DFT results

## Si(100)-(2×1) with two Cl atoms per dimer, one at each end, C atom (bonded to H, C and N; one of 2 alike) of intact adsorbed 1,3-dimethylimidazol-2-ylidene, surface coverage 0.85 nm⁻²
HSE06 ΔSCF on r²SCAN+rVV10 geometries results
remark: not checked against measurements; a bond of the surface opens; less sure, as electrons probably drifted into a level that the hole pulls down
core-level C 1s binding-energy shift (relative to C bonded to H, C and N in gaseous IMe): 0.97 eV

## clean Ru(0001) surface, C atom (bonded to H, 2 C and Hf; one of 5 alike) of intact adsorbed HfCp(NMe2)3, surface coverage 0.99 nm⁻²
RPBE ΔSCF on r²SCAN+rVV10 geometries results
remark: not checked against measurements; the hole is probably overscreened in this small cell; a charge-transfer final state, so the main line may lie higher
core-level C 1s binding-energy shift (relative to C bonded to H, 2 C and Hf in gaseous HfCp(NMe2)3, after adding the adsorbate-free surface's work function): 0.15 eV

## a-InGaZnO4 with OH coverage of 6.9 nm⁻², C atom (in CO2; bonded to 2 O, and to O of the surface) of reacted CO2 (turned into CHO3 (with OH from the slab, on In and Zn)), surface coverage 0.86 nm⁻²
r²SCAN ΔSCF on r²SCAN+rVV10 geometries results
remark: not checked against measurements; one small patch, and a learned potential made the glass; the surface is metastable, as it has a lower form; other products may be lower; less sure, as electrons probably drifted into a level that the hole pulls down
ΔBE(C 1s) vs. gas-phase CO2 (reference C bonded to 2 O): -2.76 eV
core-hole screening part of the C 1s CLS relative to C coordinated to 2 O in an isolated CO2 molecule: -2.83 eV

## α-cristobalite SiO2(101) with 4.9 Q³ silanols/nm², C atom (in CHNO; bonded to O and N, and to O of the surface) of reacted HNCO (turned into CH2NO2 (with OH from the slab, on Si)), surface coverage 0.61 nm⁻²
HSE06 ΔSCF on r²SCAN+rVV10 geometries results
remark: not checked against measurements; other products may be lower
C 1s binding energy shift relative to C bonded to O and N in gas-phase HNCO: -0.28 eV

## hydroxylated monoclinic ZrO2(-111), with 4.5 bridging OH per nm², C atom (in C7H12NOZr; bonded to 3 H and N; one of 2 alike) of the adsorbed product of the step O-Zr(C5H5)(NMe2)2* + H2O → O-Zr(C5H5)(NMe2)(OH)* + HNMe2 (earlier: ZrCp(NMe2)3 binds at O-H and loses NMe2 as HNMe2), coverage 0.75 per nm²
PBEsol ΔSCF on r²SCAN+rVV10 geometries results
remark: not checked against measurements; the product may have lower forms
C 1s binding energy shift with respect to C bound to 3 H and one N in gas-phase CpZr(NMe2)3: -0.89 eV

## β-Si3N4 (0001) facet functionalized with NH2 at 6.0/nm² and NH at 6.0/nm², C atom (in C5H15N2Si; bonded to 3 H and N; one of 4 alike) of the adsorbed product of the step N-H* + SiMe2(NMe2)2 → N-SiMe(NMe2)2* + CH4, surface coverage 0.67 nm⁻²
PBEsol ΔSCF on r²SCAN+rVV10 geometries results
remark: not checked against measurements; the product may have lower forms
ΔBE(C 1s) relative to C bonded to 3 H and 1 N in Me2Si(NMe2)2(g): -1.20 eV

## a-Al2O3 (7.2 F/nm²), C atom (bonded to 3 H and O) of intact adsorbed MeOH, surface coverage 0.90 nm⁻²
PBEsol ΔSCF on r²SCAN+rVV10 geometries results
remark: not checked against measurements; one small patch, and a learned potential made the glass; the surface is metastable, as it has a lower form
C 1s ΔBE vs. C bonded to 3 H and O in MeOH gas: 1.06 eV

## Ir(111), with a quarter layer of O in fcc hollows (2×2), C atom (bonded to 2 H, C and S) of intact adsorbed EtSH, coverage 0.98 per nm²
RPBE ΔSCF on r²SCAN+rVV10 geometries results
remark: not checked against measurements
core-level C 1s binding-energy shift (relative to C bonded to 2 H, C and S in gaseous EtSH, after adding the adsorbate-free surface's work function): -1.16 eV

## bare RuAl(110), C atom (bonded to O, and to Ru of the surface) of intact adsorbed CO, coverage 1.00 per nm²
r²SCAN ΔSCF on r²SCAN+rVV10 geometries results
remark: not checked against measurements
C 1s binding energy shift relative to C bonded to O in gas-phase CO (work function of the adsorbate-free surface added): -5.97 eV
C 1s BE shift, initial-state part (adsorbate-free surface WF added, reference: C bonded to O in gas-phase CO): -0.10 eV
C 1s BE shift due to final-state effects, referenced to C bound to O in CO vapor (WF of the adsorbate-free surface added to the BE): -5.87 eV

## hydroxylated monoclinic HfO2(-111), with 2.3 terminal OH and 2.3 bridging OH per nm², C atom (bonded to 2 H, O and C) of intact adsorbed SiMe3(OEt), coverage 0.76 per nm²
r²SCAN ΔSCF on r²SCAN+rVV10 geometries results
remark: not checked against measurements
core-level C 1s binding-energy shift (relative to C bonded to 2 H, O and C in gaseous SiMe3(OEt)): -0.39 eV
initial-state part of the C 1s shift (relative to C bonded to 2 H, O and C in gaseous SiMe3(OEt)): 0.82 eV
final-state (screening) part of the C 1s shift (relative to C bonded to 2 H, O and C in gaseous SiMe3(OEt)): -1.21 eV

## clean W(110) surface, C atom (in CH3; bonded to 3 H, and to 3 W of the surface; one of 2 alike) of reacted GaMe3 (split into CH3Ga (on W) and 2 × CH3 (on W)), surface coverage 0.88 nm⁻²
RPBE ΔSCF on r²SCAN+rVV10 geometries results
remark: not checked against measurements; other products may be lower
ΔBE(C 1s) vs. C bonded to 3 H and Ga in GaMe3(g) (adsorbate-free surface work function added): -0.44 eV

## clean Cu(111) surface, C atom (in C6H18N3Ti; bonded to 3 H and N; one of 6 alike) of the adsorbed product of the step Ti(NMe2)4 → Ti(NMe2)3* + NMe2*, surface coverage 1.14 nm⁻²
PBEsol ΔSCF on r²SCAN+rVV10 geometries results
remark: not checked against measurements; the product may have lower forms
ΔE_B(C 1s) vs. gas-phase Ti[N(CH3)2]4 (C bonded to 3 H and N) after adding Φ of the adsorbate-free surface to the Fermi-referenced E_B: -0.48 eV